DFT results

Q: What does PBEsol give for a single W adatom on the Cu(100) surface whose outermost layer is one-quarter Pt (remark: not checked against measurements; a lower site may have been missed; the adatom is metastable, as it's lower once it enters or rearranges the surface; functionals disagree on its spin; the added element's arrangement is assumed)?
A: The surface migration energy by the hopping mechanism, easiest direction is 0.961 eV and the exchange diffusion barrier with a surface atom is 0.476 eV.

Q: What does r²SCAN+rVV10//rev-vdW-DF2 give for the reaction IrH(PF3)4* → IrH(PF3)3* + PF3* on Ir(111) precovered with 5.6 CO per nm² (1.61 nm² cell) (remark: this method puts whole depositions too far uphill; an adsorbed state may be short-lived)?
A: The reaction energy E_rxn, non-interacting separate adsorbates is -3.47 eV.

Task: estimate the ωB97M-V//ωB97X-D3(BJ) result for gaseous TiCl3(dmp) (name: trichloro(3-dimethylaminopropyl)titanium).
Answer: proportion of Ti 3d character in the extra electron's orbital in the optimised anion structure 80 %, proportion of Cl 3p character in the extra electron's orbital in the optimised anion structure 12 %, excess-electron orbital weight outside the occupied free-atom shells (relaxed anion) 7 % and rms radius of the added electron's orbital at the anion equilibrium geometry 1.3 angstrom

Task: estimate the r²SCAN result for vacancy-assisted diffusion of substitutional Ti on Nb sites in Nb (path: the lowest for long-range travel) (remark: an unconfirmed saddle).
Answer: migration barrier 0.49 eV

Q: What does r²SCAN give for B_i in ZrSi2 (Cmcm) (most stable site, B takes a site of Si and pushes that atom out, B next to 3 Si, host Si displaced off the lattice sites) (remark: rough, from a coarse k-mesh)?
A: The relaxation volume ΔV_rel is 3.5 Å³.

Q: What does HSE06 give for the O_i–H_i complex in zinc-blende Si0.5Ge0.5 (an ordered alloy, net spin 1 μB at charge 0 and 0 μB at charge -1) (remark: one charge is never the lowest (negative U); such energies were too low in their lab check)?
A: The Eem for electron capture at q = 0 (vertical, if radiative) is 0.15 eV, the E_opt (vertical), electron photoionization to the conduction band from charge -1 is 0.97 eV, the Eem^vert (h⁺ capture, initial q = -1) is 0.12 eV and the vertical photoionisation energy for hole release from charge state 0 is 0.95 eV.

Task: estimate the LAK on r²SCAN geometries result for CdTe (F-43m) with Sb on 3.12% of the Te sites (4.5×10²⁰ cm⁻³) (periodic array of neutral dopants, at the undoped r2SCAN+rVV10 lattice, no spin-orbit coupling) (remark: the same calculation in HSE06 missed its lab check).
Answer: theoretical dopant-induced band-gap change ΔEg between host-derived band edges -0.099 eV

Q: What does LAK with a full core hole on r²SCAN geometries give for an O atom (neighbours Ga at 1.81 Å (which has 4 O), Zn at 1.95 Å (4 O), Zn at 1.95 Å (4 O); 3.22 Å from the defect) at an O vacancy (charge 0; the missing O was bonded to 1 Ga and 3 Zn; nearest metals Zn at 1.4 Å, Zn at 1.8 Å, Zn at 1.9 Å, Ga at 3.0 Å and Zn at 3.4 Å) in amorphous gallium zinc oxide with an atomic Ga:Zn ratio of 1:5 (1 eV broadening, energy scale calibrated to ZnO's measured peak) (remark: such values missed their lab check; a learned potential made the glass; includes a lasting rearrangement of the glass)?
A: The O K-edge absorption threshold (taken at a cross-section of 0.25 Mb) is 531.96 eV, the centroid energy of the O K-edge absorption spectrum between 528 and 548 eV is 538.59 eV, the O K-edge XAS peak position (1st of 3 peaks) is 534.4 eV, the photon energy of O K-edge absorption peak 2 of 3 is 537.8 eV and the energy of the 3rd of 3 peaks in the O K-edge XAS spectrum is 543.0 eV.